Simulation summary

crystal, case, theory, Ti–O(leaving group) Wiberg bond index, IAO net charge q(Ti) of the central atom [e], charge of the departing O atom in the intrinsic atomic orbital basis [e]
the first intermediate in the aqueous cleavage of the Ti-O bond of TiF3-OSi(OH)3 (a cluster model of a silicate of Ti) by HF2⁻, "3 further explicit waters, etchant at 1 mol/L, a path on which the metal first binds the new group; at this point: with the bond whole and a new group other than water on the metal", ωB97M-V/SMD//B3LYP-D4, 1, 1.61, -0.85